Simulation summary

ZrMoN2 in P3m1, trigonal
functional: LDA
remark: doubtful: it includes the strain energy of another functional's geometry
formation energy: -1.22 eV/atom

Pd
functional: revPBE
theoretical band gap: 0.00 eV
measured: band gap 0 eV (a metal, no gap)

KBiTi2O6 in I-42m
functional: r2SCAN
theoretical smallest direct gap: 2.558 eV
measured: K0.5Bi0.5TiO3 (alloy, P4mm): optical gap 3.01 eV (ceramic, direct, (αhν)^2 plot, UV-visible Tauc plot)

VTiO4 in Cmmm, on the lattice of GeTiO4
functional: r2SCAN
density of states within about 0.2 eV of the Fermi level: 0.457 states/eV per atom
spin polarisation near the Fermi level: 100 %
largest spin moment on one atom: 0.813 μB